Calculated properties

TASK predicts that a substitutional Mn impurity at the Cu site (Mn_Cu) (site 2 of 2) in Cu2Y2Te (P-6m2) (5.56% Mn) has a density of states within about 0.4 eV of the Fermi level of 0.487 states/eV per atom, a spin polarisation near the Fermi level of -14.04 % and a largest spin moment on one atom of 4.010 μB.
DFT-PBEsol predicts that Al2InY5 (Fmmm) has a density of states within about 0.4 eV of the Fermi level of 1.151 states/eV per atom.
DFT-PBEsol predicts that a substitutional Li impurity at the Pd site (Li_Pd) (next to 8 Pd and 4 Pt) in Pd3Pt2 (I4/mmm) (1 in 15) has a density of states within about 0.4 eV of the Fermi level of 1.476 states/eV per atom.
DFT (r2SCAN) gives a substitutional W impurity at the vanadium site (W_V) in VInCd2As4 (I-4) (1 in 4) a density of states within about 0.4 eV of the Fermi level of 0.250 states/eV per atom.
r2SCAN+SOC gives a neutral N-on-C antisite (next to 3 Ti and 3 W) in Ti4WC4N (R-3m) (40-atom cell) a density of states within about 0.4 eV of the Fermi level of 0.269 states/eV per atom.
MS-B86bl predicts that a substitutional Ga impurity at the Sn site (Ga_Sn) (next to 2 Ag, 1 Au and 3 Pd) in Sn6AgAu2Pd3 (C2/m) (1 in 18) has a density of states within about 0.4 eV of the Fermi level of 0.350 states/eV per atom.
optB88-vdW gives a neutral Si vacancy (next to 6 Hf and 3 Ti) in HfTiSi (P31m) (27-atom cell) a density of states within about 0.4 eV of the Fermi level of 0.744 states/eV per atom.
rVV10 gives a neutral vacancy on the S sublattice (V_S) (next to 1 Ta and 2 Zr) in ZrTaS4 (P2/m) (24-atom cell) a density of states within about 0.4 eV of the Fermi level of 0.468 states/eV per atom.
BLYP predicts that δ-WN (P-6m2) has a density of states within about 0.4 eV of the Fermi level of 0.532 states/eV per atom.
HSE12s+SOC gives TaSi (Pnma) a density of states within about 0.4 eV of the Fermi level of 0.412 states/eV per atom.
hybrid DFT (HSE06) gives a neutral Au-on-Pd antisite defect (Au_Pd) (site 3 of 3) in AuPd5 (C2/m) (36-atom cell) a density of states within about 0.4 eV of the Fermi level of 1.107 states/eV per atom.
DFT (LDA) predicts that Sn4Cu3MgCa2 (C222) has a density of states within about 0.4 eV of the Fermi level of 0.368 states/eV per atom.
hybrid DFT (HSE06) gives a substitutional Se impurity at the P site (Se_P) in WPdP2 (P6_3/mmc) (1 in 16) a density of states within about 0.4 eV of the Fermi level of 0.202 states/eV per atom.
r2SCAN+rVV10 gives a substitutional Zn impurity at the In site (Zn_In) in Pb3InZr5 (P6_3/mcm) (1 in 4) a density of states within about 0.4 eV of the Fermi level of 0.639 states/eV per atom.
DFT (LDA) gives Zn substituting for Ni in MoPtNi4 (F-43m) (1 in 16) a density of states within about 0.4 eV of the Fermi level of 1.005 states/eV per atom.
DFT-PBEsol predicts that a substitutional Ni impurity at the Co site (Ni_Co) (site 2 of 2) in Zr2HfCo6Si6 (I4/mmm) (16.7% Ni) has a density of states within about 0.4 eV of the Fermi level of 0.592 states/eV per atom, a spin polarisation near the Fermi level of 0.63 %, a net spin moment of the cell of 0.380 μB and a largest spin moment on one atom of 0.258 μB.
BEEF-vdW predicts that a neutral vacancy on the Pt sublattice (V_Pt) in Pt2BaAs2 (I4/mmm) (25-atom cell) has a density of states within about 0.4 eV of the Fermi level of 0.421 states/eV per atom.
optB88-vdW gives ScNi2In (Fm-3m) a density of states within about 0.4 eV of the Fermi level of 0.675 states/eV per atom.
DFT-PBEsol predicts that a substitutional Nb impurity at the Ta site (Nb_Ta) (next to 4 Ge and 1 Si) in V2Ta2GeSi (P4mm) (1 in 8) has a density of states within about 0.4 eV of the Fermi level of 0.562 states/eV per atom.
hybrid DFT (HSE06) predicts that a neutral Nb-on-Sc antisite defect (Nb_Sc) in Rh9Nb2Sc (P4/mmm) (48-atom cell) has a density of states within about 0.4 eV of the Fermi level of 0.443 states/eV per atom.
HISS gives a neutral N interstitial in Ir3Ni4 (I4/mmm) (35-atom cell) a density of states within about 0.4 eV of the Fermi level of 0.632 states/eV per atom.
DFT (r2SCAN) gives a substitutional Ni impurity at the Pd site (Ni_Pd) in PdRh4La6 (I-42m) (1 in 4) a density of states within about 0.4 eV of the Fermi level of 0.625 states/eV per atom.
r2SCAN+rVV10 gives a neutral S vacancy (site 1 of 3) in NbW3S3Se5 (P3m1) (36-atom cell) a density of states within about 0.4 eV of the Fermi level of 0.283 states/eV per atom.
DFT (r2SCAN) gives Al4Ga3ZnBa2 (P-4m2) a density of states within about 0.4 eV of the Fermi level of 0.271 states/eV per atom.